Simulation summary

According to detailed balance with unit sticking on optB88-vdW//rev-vdW-DF2, the RuOF₄/Ru(0001) adsorption system (remark: the same calculation in rev-vdW-DF2 missed its lab check on binding energies) has a desorption rate constant at 200 °C, log10(k/s⁻¹) of -32.0, a desorption rate constant at 300 °C, log10(k/s⁻¹) of -23.4 and a desorption rate constant at 400 °C, log10(k/s⁻¹) of -17.4. According to detailed balance with unit sticking on RPBE//rev-vdW-DF2, Si₃H₈ adsorbed on Ru/Si-terminated CsCl-type RuSi(110) (remark: the same calculation in rev-vdW-DF2 missed its lab check on binding energies; an adsorbate has partly split) has a desorption rate constant at 200 °C, log10(k/s⁻¹) of -5.0, a desorption rate constant at 300 °C, log10(k/s⁻¹) of -0.7 and a desorption rate constant at 400 °C, log10(k/s⁻¹) of 2.2. According to detailed balance with unit sticking on rev-vdW-DF2, the AlF₃/Mo(111) adsorption system (remark: this method missed its lab check on binding energies) has a desorption rate constant at 200 °C, log10(k/s⁻¹) of -16.8, a desorption rate constant at 300 °C, log10(k/s⁻¹) of -10.9 and a desorption rate constant at 400 °C, log10(k/s⁻¹) of -6.8. At the detailed balance with unit sticking on RPBE//rev-vdW-DF2 level, SiH₂I₂ adsorbed on the (110) facet of tetragonal-phase MoSi₂ terminated by molybdenum and silicon (remark: the same calculation in rev-vdW-DF2 missed its lab check on binding energies) shows a desorption rate constant at 200 °C, log10(k/s⁻¹) of 2.1, a desorption rate constant at 300 °C, log10(k/s⁻¹) of 4.7 and a desorption rate constant at 400 °C, log10(k/s⁻¹) of 6.4. According to detailed balance with unit sticking on optB88-vdW//rev-vdW-DF2, SiCl₃OC(CH₃)(CHC(CH₃)(O)) on the Si-termination of CoSi₂(111) (remark: the same calculation in rev-vdW-DF2 missed its lab check on binding energies; a lower, chelated state may have been missed) has a desorption rate constant at 200 °C, log10(k/s⁻¹) of 6.2, a desorption rate constant at 300 °C, log10(k/s⁻¹) of 8.5 and a desorption rate constant at 400 °C, log10(k/s⁻¹) of 10.1. According to detailed balance with unit sticking on optB88-vdW//rev-vdW-DF2, Al(CH3)3 adsorbed on Rh(111) (remark: the same calculation in rev-vdW-DF2 missed its lab check on binding energies) has a desorption rate constant at 200 °C, log10(k/s⁻¹) of -4.5, a desorption rate constant at 300 °C, log10(k/s⁻¹) of -0.6 and a desorption rate constant at 400 °C, log10(k/s⁻¹) of 2.1. At the detailed balance with unit sticking on r²SCAN+rVV10//rev-vdW-DF2 level, cyclo[CH(CH3)CH2CH2CH2CH2] adsorbed on Ir(111) (remark: the same calculation in rev-vdW-DF2 missed its lab check on binding energies) shows a desorption rate constant at 200 °C, log10(k/s⁻¹) of 6.0, a desorption rate constant at 300 °C, log10(k/s⁻¹) of 7.9 and a desorption rate constant at 400 °C, log10(k/s⁻¹) of 9.2.